Simulation summary

r²SCAN+SOC run on V2CaO6 (C2/c) finished: valence spin splitting = 0.00 meV, valence spin splitting coefficient α = 0.00 eV Å, conduction spin splitting = 0.00 meV, conduction spin splitting coefficient α = 0.00 eV Å
HSE06 hybrid DFT run on YCe3La4N8 (R-3m) finished: calculated band gap = 0.00 eV
r2SCAN meta-GGA run on Rb3CoAg2H9 (R-3m) finished: site moments (Co) = 0.21 μB, site moments (Ag) = 0.12 μB
r2SCAN meta-GGA run on Ga4Zn7Ag (P-3m1) finished: interband ε2 (0.5 eV) = 157, interband ε2 (0.75 eV) = 117, interband ε2 (1 eV) = 65, interband ε2 (1.25 eV) = 36, interband ε2 (1.5 eV) = 34, interband ε2 (2 eV) = 22
r2SCAN meta-GGA run on Sn4CuCo (C2/c) finished: states at Fermi level with spin-orbit coupling = 0.37 per eV per atom
r2SCAN meta-GGA run on Ni2CoSr (R-3m) finished: resistivity times mean free path along worst axis = 35.2 ×10⁻¹⁶ Ω m²
r²SCAN+rVV10 shifted to the HSE06 gap run on C20H18N8NiS4 (P-1) finished: refractive index at 589 nm (at 32° from a) = 1.76, refractive index at 589 nm (at 20° from c) = 2.39, refractive index at 589 nm (at 19° from b) = 2.61
r²SCAN+rVV10 run on Sr2TlNaI6 (R3) finished: formation energy = -1.57 eV/atom
r2SCAN meta-GGA run on Hf2FeNi (P4/mmm) finished: sizes of spin moments (with spin-orbit coupling, Hf) = 0.18 μB, sizes of spin moments (with spin-orbit coupling, Fe) = 1.53 μB, sizes of spin moments (with spin-orbit coupling, Ni) = 0.21 μB, net spin moment (with spin-orbit coupling) = 0.96 μB per formula unit
r²SCAN+rVV10 run on Nb2SeS3 (P3m1) finished: width of hyperbolic range = 0.00 eV, mean interband ε2 from 800 to 2500 nm = 3.2
r2SCAN meta-GGA run on Na6ZnF12 (R-3) finished: nearest neighbours (Zn–F) = 1.94 Å, nearest neighbours (F–F) = 1.98 Å, nearest neighbours (Na–F) = 2.25 Å
r2SCAN meta-GGA run on Sc2ZnP (Amm2) finished: mean interband ε2 from 800 to 2500 nm = 23
r2SCAN meta-GGA run on Al3Au2Ca (C2/m) finished: reflectance (450 nm) = 46 %, reflectance (550 nm) = 53 %, reflectance (633 nm) = 64 %, reflectance (650 nm) = 65 %
r2SCAN meta-GGA run on HgK2F6 (P-3m1) finished: electrons per atom (filled shells, K 3p) = 6.0, band centre from the valence band top (filled shells, K 3p) = -9.88 eV, electrons per atom (filled shells, Hg 5d) = 9.3, band centre from the valence band top (filled shells, Hg 5d) = -5.65 eV, electrons per atom (filled shells, F 2p) = 5.6, band centre from the valence band top (filled shells, F 2p) = -1.82 eV
r2SCAN meta-GGA run on InMgLa2 (Pmmm) finished: absorption of a small sphere in water (400 to 700 nm) = 20 μm²/μm³, absorption of a small sphere in water (700 to 1350 nm) = 5.4 μm²/μm³
r2SCAN meta-GGA run on Sc2Mg2Pd (I4/mmm) finished: mean Bader basin volume (Sc) = 14.0 Å³, mean Bader basin volume (Mg) = 24.2 Å³, mean Bader basin volume (Pd) = 29.2 Å³